Formula; Symmetry; Functional; Result
Na2SiO3; No. 36; r2SCAN+rVV10; net moment 0.00 μB/atom
ScSI; No. 59; rev-vdW-DF2; calculated least direct gap 1.62 eV
matlockite-type BiOI; -; r2SCAN+D4; net moment 0.00 μB/atom
TaV4Ru3; No. 229; r2SCAN+rVV10; net moment 0.00 μB/atom
GeSiS4; P-42c; hybrid DFT (HSE06); calculated band gap 2.16 eV
RaZrS3; No. 221; r2SCAN+rVV10; "density 5.36 g/cm³; energy above competing phases 6 meV/atom; cohesive energy 5.50 eV/atom"
RbNa(IO3)2; No. 146; hybrid DFT (HSE06); calculated least direct gap 4.41 eV
(AsI3)(PI3); No. 143; r2SCAN+rVV10; "density 4.51 g/cm³; energy above competing phases 25 meV/atom; cohesive energy 2.02 eV/atom"